Computed values

We ran LDA on Ga-doped tetragonal (P42/nmc) Hf0.5Zr0.5O2 with Ga on 12.5% of cation sites and compensating vacancies on 3.12% of O sites (clamped to the polar phase's (001) plane at +2% biaxial strain, in its own lowest orientation, one quasi-random Hf14Zr14Ga4O62 cell) (remark: not checked against measurements; the tetragonal cell is distorted, and is tetragonal only on average) and found that its shortest edge length of the pseudo-cubic unit cell is 4.957 angstrom, its intermediate-length cell edge in the pseudocubic setting is 5.074 angstrom and its maximum pseudocubic lattice parameter is 5.296 angstrom.

When B on Ba's site in rhombohedral BaTiO3 in R3m is calculated with DD-RSH-CAM (remark: not converged with the cell's size; this method missed its lab check), the transition level ε(+1/0) measured from the VBM is 3.75 eV and the transition level ε(+1/0) measured down from the CBM is 1.55 eV.

We ran r²SCAN on N segregant at the coincidence interface between Mo(110) and β-Si3N4(0001) (one solute atom per 1.05 nm², matched at 15:2 surface cells, rotated by 19.5°, Si3N4 strained by 3.6% and 1.5%) (remark: not checked against measurements; an idealized interface, with no sites tried inside the Si3N4; the fracture surfaces are metastable) and found that its E_FS^seg, bulk Mo interstitial site to Mo fracture surface (negative if bound) is -2.64 eV.

We ran rev-vdW-DF2//r²SCAN+rVV10 on vinyltrimethylsilane adsorbed on α-cristobalite SiO2(101) with 4.9 single silanols per nm² (coverage 0.61 per nm², intact) (remark: the same calculation in r2SCAN+rVV10 missed its lab check) and found that its adsorption energy, defined as E(adsorbate/surface) − E(surface) − E(free adsorbate) is -0.56 eV.

When an O atom (bonded to 1 In and 3 Zn; 2.83 Å from the defect) at interstitial H (charge -1; as a hydroxyl; nearest metals Zn at 2.3 Å, Zn at 2.5 Å, In at 2.8 Å, In at 2.8 Å and Zn at 2.9 Å) in amorphous oxide with a metal composition of In:Ga:Zn = 3:1:2 is calculated with r²SCAN (remark: not checked against measurements; a learned potential made the glass; it may ionize in a larger cell; metals trap two of the electrons, and in HSE06 such forms are almost never as stable as charge +1; without the cell's charged background, about 0.2 eV higher per unit of positive charge; with the core hole its sign may differ), the O 1s XPS binding energy shift (initial-state approximation) referenced to the mean of all O sites in the defect-free film is 0.06 eV and the change in the atom's initial-state O 1s binding energy on introducing the defect is 0.07 eV.

We ran LAK on r²SCAN geometries on a Ga atom (bonded to 5 O at 1.87 to 2.06 Å) in amorphous Ga2O3 (a-Ga2O3) (defect-free, quenched sample 3) (remark: such values missed their lab check; a learned potential made the glass) and found that its C_Q(⁷¹Ga) is 10.7 MHz.

When gaseous Si(SiH3)F2 (name: difluoro(silyl)silicon) is calculated with ωB97X-D3(BJ), the zero-point energy correction is 0.835 eV, the min. harmonic vib. freq. is 100 1/cm and the highest harmonic frequency is 2268 1/cm.

When the 180° domain wall on (10-10) in wurtzite Ga0.870Sc0.130N (the zigzag inversion boundary IDB*, one random arrangement of 216 sites) is calculated with LDA on r²SCAN+rVV10 geometries (remark: not checked against measurements), the areal energy density of the domain wall is 275 mJ/m² and the average domain wall migration barrier per unit area for a one-step advance of a flat wall is 504 mJ/m².

When the reaction B-N + HF → B-F + H-N of one molecule with one B-N bond in H-containing amorphous SiBCN (8 at.% H, simulated as Si28B24N54C8H10) (at one 1.44 Å bond picked for a low transition state, with the attacked B bonded to 3 N, and the leaving N to 1 H, 1 B and 1 Si at angles of 116° and 118° to the bond) is calculated with r²SCAN on r²SCAN+rVV10 geometries (remark: barely checked against measurements; the glass is a bond-switching model; this glass's gap and easiest reactions may be those of defects; probably about 0.2 eV too low, to judge by coupled cluster on molecules; the highest of 2 saddles; the attacked bond doesn't fully break), the energy of the activated complex relative to the free gas and the bare glass is -0.02 eV and the activation energy relative to the molecule's lowest-energy state next to the bond is 0.52 eV.

We ran scalar-relativistic r²SCAN on the S–Xe pair (neutral atoms, isolated) (lowest electronic state found, head-on collision, by centre-of-mass energy) (remark: not checked against measurements) and found that its minimum internuclear distance at a collision energy of 1000 eV is 0.586 angstrom and its minimum internuclear distance at a collision energy of 3000 eV is 0.3926 angstrom.

When a Ga atom (neighbours O at 1.79, 1.84, 1.85 and 1.90 Å; nearest metal Zn at 2.79 Å) in amorphous oxide with a metal composition of In:Ga:Zn = 5:1:6 (defect-free, quenched sample 2) is calculated with r²SCAN ΔSCF (remark: not checked against measurements; a learned potential made the glass), the Ga 2p XPS binding energy shift vs. the mean over Ga atoms in the defect-free film is -0.14 eV.

When Mn on the Ge site (Mn_{Ge}) in rutile germania in P4_2/mnm (in its lowest form at each charge) is calculated with DD-r²SCAN (remark: the supercell may bias an open shell's anisotropy; not checked against measurements), the minimum principal component of the elastic dipole tensor, charge state -1, Fermi level at the valence band maximum (positive for expansion) is 4.0 eV, the elastic dipole P_mid (intermediate eigenvalue, positive for outward expansion of the crystal), charge -1, E_F = VBM is 6.8 eV and the largest principal value of the elastic dipole tensor in charge state -1 with the Fermi level at the VBM (positive for lattice expansion) is 16.6 eV.

We ran LDA on a 4-layer stack of H-MoTe2 in AbA BcB CbC BaB stacking (sites lettered from the bottom, anions in capitals) (remark: not checked against measurements) and found that its out-of-plane distance between the interfacial atomic planes of layers 1 and 2 from the bottom is 3.336 angstrom, its out-of-plane distance between the interfacial atomic planes of layers 2 and 3 from the bottom is 3.291 angstrom and its out-of-plane distance between the interfacial atomic planes of layers 3 and 4 from the bottom is 3.339 angstrom.

When tetragonal barium rhodium boride BaRh2B2 in I4/mmm (r2SCAN structure) is calculated with r²SCAN + SOC, the Fermi velocity averaged over the Fermi surface is 5.61 ×10⁵ m/s.

We ran r²SCAN on an In atom (with a share of the trapped electrons; neighbours O at 2.12, 2.16, 2.16 and 2.16 Å; nearest metal Ga at 2.81 Å; 5.45 Å from the defect) at interstitial H (charge -1; as a hydroxyl; nearest metals In at 2.6 Å, Ga at 2.7 Å, In at 2.7 Å, In at 2.7 Å and In at 2.8 Å) in amorphous oxide with a metal composition of In:Ga:Zn = 10:1:1 (remark: not checked against measurements; a learned potential made the glass; it may ionize in a larger cell; metals trap two of the electrons, and in HSE06 such forms are almost never as stable as charge +1; without the cell's charged background, about 0.2 eV higher per unit of positive charge; with the core hole its sign may differ) and found that its In 1s XPS binding energy shift (initial-state approximation) referenced to the mean of all In sites in the defect-free film is 0.42 eV and its change in the atom's initial-state In 1s binding energy on introducing the defect is 0.21 eV.

When the reaction O-H* + O-HfCl3* → (O)2HfCl2* + HCl (later ligand exchange; following O-H* + HfCl4 → O-HfCl3* + HCl; the grafted Hf is bonded to one O and one OH of the surface) on Si(100)-(2×1), OH + H on every dimer, non-alternating (all OH on the same side of the dimer row) (1.18 nm² cell) is calculated with transition-state theory on ωB97M-V//r²SCAN+rVV10 (remark: r2SCAN+rVV10 missed its lab check on barriers; the products lie above the transition state), the log10(k/s⁻¹) at 100 °C is 3.4, the log10(k/s⁻¹) at 200 °C is 5.2, the log10(k/s⁻¹) at 300 °C is 6.5 and the log10(k/s⁻¹) at 400 °C is 7.3.

We ran HSE06 on interstitial O near the interface of amorphous Al2O3 on amorphous InGa3Zn2O8 (2.9 Å into the amorphous Al2O3 from interface 2, bonded to 4 Al at charge +2, bonded to 3 Al at charge -2) (remark: one site in one model; the defect moves or rebonds away from this site; this method missed its lab check) and found that its effective correlation energy U_eff at charge state +1 is -0.71 eV.

When an O atom (neighbours Zn at 1.99 Å (which has 4 O), Zn at 2.06 Å (4 O), In at 2.10 Å (5 O), In at 2.12 Å (4 O); 2.98 Å from the defect) at an O vacancy holding one H (charge 0; as H on metal; the missing O was bonded to 1 In and 3 Zn; nearest metals Zn at 1.7 Å, In at 1.9 Å, Zn at 2.1 Å, Zn at 2.6 Å and Zn at 3.5 Å) in amorphous In-Ga-Zn oxide (In:Ga:Zn = 1:1:2) is calculated with r²SCAN (remark: not checked against measurements; a learned potential made the glass; it may ionize in a larger cell; this form is never the stable one in HSE06), the ¹⁷O Fermi contact term is -50.7 MHz, the smallest-magnitude ¹⁷O A-tensor principal component is -42.6 MHz, the ¹⁷O hyperfine coupling A_yy (intermediate-magnitude principal value) is -42.8 MHz and the principal ¹⁷O hyperfine coupling constant of largest magnitude is -66.5 MHz.

When gaseous Nb(NtBu)H2⁺ (triplet, rearranged, cation of: (tert-butylimido)dihydridoniobium) is calculated with ωB97M-V//ωB97X-D3(BJ) (remark: a ground state's spin is unsure), the electronic energy difference (singlet minus triplet) is 0.20 eV.

When PtPb in P63/mmc is calculated with PBEsol (remark: not checked against measurements), the total Fermi surface area, summed over both spins is 30.6 Å⁻², the Fermi velocity averaged over the Fermi surface is 9.27 ×10⁵ m/s and the DOS at E_F is 0.513 states/(eV atom).

We ran rev-vdW-DF2 on r²SCAN+rVV10 geometries on the reaction Sn-O + HF → Sn-F + H-O of one molecule with one Sn-O bond in non-crystalline SnO2 (at one 1.93 Å bond picked for a low transition state, with the attacked Sn bonded to 5 O, and the leaving O to 2 Sn at an angle of 141° to the bond) (remark: the same calculation in r2SCAN+rVV10 missed its lab check on reaction energies; a learned potential made the glass; other bonds change too; the search is unsure in glasses with a metal; the molecule falls apart with no barrier; the attacked bond doesn't fully break) and found that its reaction energy relative to the gas-phase molecule and the pristine glass (negative = exothermic) is -1.24 eV.

When a Zn atom (bonded to 4 O at 1.96 to 2.04 Å) in amorphous oxide with a metal composition of In:Ga:Zn = 1:3:2 (defect-free, quenched sample 7) is calculated with r²SCAN with semicore states (remark: such values missed their lab check; a learned potential made the glass), the nuclear quadrupole coupling constant C_Q of ⁶⁷Zn is 32.6 MHz.

When the S–Co pair (neutral atoms, isolated) (lowest electronic state found, head-on collision, by centre-of-mass energy) is calculated with scalar-relativistic PBE0 (remark: not checked against measurements), the minimum internuclear distance at a collision energy of 1 eV is 1.521 angstrom, the minimum internuclear distance at a collision energy of 3 eV is 1.459 angstrom, the minimum internuclear distance at a collision energy of 10 eV is 1.322 angstrom, the minimum internuclear distance at a collision energy of 30 eV is 1.119 angstrom, the minimum internuclear distance at a collision energy of 100 eV is 0.878 angstrom and the minimum internuclear distance at a collision energy of 300 eV is 0.684 angstrom.

When an O interstitial defect (O_{i}) in cubic Pd (palladium) in Fm-3m (most stable site, O next to 4 Pd, O taken from H2O with release of H2) is calculated with PBEsol on rescaled r²SCAN geometries (remark: the same calculation in r2SCAN missed its lab check on heats of solution; run without spin, though r2SCAN would give the crystal moments), the solution energy E_sol excluding zero-point energy is 3.46 eV and the impurity solution energy after r2SCAN zero-point correction is 3.26 eV.

When the gas-phase dissociation TaCl4(OtBu)⁻ → TaCl4⁻ + OtBu is calculated with ωB97M-V//ωB97X-D3(BJ) (remark: not checked against measurements; a ground state's spin is unsure), the D(0 K) is 4.46 eV.

We ran RPBE//r²SCAN+rVV10 on the reaction AsH3(g) → AsH2* + H* (dissociative adsorption; AsH2 goes to the Ga atom and H to the N atom) at two bonded surface atoms (bare Ga and bare N) on clean GaN(10-10) (1.32 nm² cell) (remark: r2SCAN+rVV10 missed its lab check on barriers; a higher saddle may lie on the way) and found that its surface reaction barrier from the adsorbed reactant, E_act is 0.70 eV, its apparent activation energy (TS relative to the separated reactants) is 0.45 eV and its reverse activation energy is 2.36 eV.

We ran r²SCAN+rVV10 on an isolated slab with 8 metal-atom layers built from bulk ferroelectric Pca21 ZrO2 in the (101) orientation (polar axis c, with 2 H2O taken up on each face per 37 Å² cell) (remark: the same calculation in HSE06 missed its lab check; it may have no barrier to the lower form; sensitive to the arrangement of H; only metastable; the k-mesh can miss a band edge) and found that its bulk-based ionization potential (IP) of the positive polar face is 4.98 eV and its ionization energy from the bulk VBM at the negative polar surface is 6.92 eV.

We ran HSE06 on r²SCAN geometries on an O atom (bonded to 1 In, 1 Ga and 1 Zn; 2.93 Å from the defect) at an O vacancy holding two H (charge +2; as one H on metal and a hydroxyl; the missing O was bonded to 1 In, 1 Ga and 1 Zn; nearest metals Ga at 1.6 Å, Zn at 2.0 Å, Zn at 3.0 Å, In at 3.0 Å and In at 3.6 Å) in InGaZnO4 (amorphous, low density, 5.24 g/cm³) (remark: such values missed their lab check; a learned potential made the glass) and found that its ¹⁷O quadrupolar coupling constant C_Q is 5.50 MHz.

When a freestanding [100]-oriented nanowire, 0.55 nm in diameter, of cubic CoAl (cobalt aluminide) in Pm-3m (6 atoms per repeat, as Al3Co3) is calculated with PBEsol (remark: not checked against measurements), the energy ΔE above the bulk crystalline phase (T = 0 K) is 1.510 eV/atom and the (E − E_bulk)/A at 0 K (A the nominal surface area) is 2.97 J/m².

We ran a collision-limit estimate on ωB97M(2)//PBE0-D3(BJ) on the gas-phase reaction As(NMe2)3 → As(NMe2)2 + NMe2 (remark: not checked against measurements) and found that its log10 of the upper-bound first-order rate constant (s⁻¹) in the high-pressure limit at 200 °C is -6.8, its log10 of the upper-bound first-order rate constant (s⁻¹) in the high-pressure limit at 300 °C is -2.1 and its log10 of the upper-bound first-order rate constant (s⁻¹) in the high-pressure limit at 400 °C is 1.2.

When the gas-phase ion-pair formation e⁻ + BH(NMe3) → BH⁻ + NMe3⁺ + e⁻ is calculated with r²SCAN-D4//ωB97X-D3(BJ) (remark: not checked against measurements; a ground state's spin is unsure), the minimum energy thermochemically required for the reaction at 0 K is 8.21 eV.

When the reaction Al(MeCp)(CH3)* → Al(MeCp)* + CH3* on Al/Sc-terminated Al3Sc(111) is calculated with harmonic transition-state theory on r²SCAN+rVV10//rev-vdW-DF2 (remark: the same calculation in rev-vdW-DF2 missed its lab check on barriers), the log10 of the forward rate coefficient in s⁻¹ at 200 °C is 6.3, the log10 of the forward rate coefficient in s⁻¹ at 300 °C is 7.5, the log10 of the forward rate coefficient in s⁻¹ at 400 °C is 8.3 and the log10(k_rev/s⁻¹) at 300 °C, per site at unit coverages is 4.9.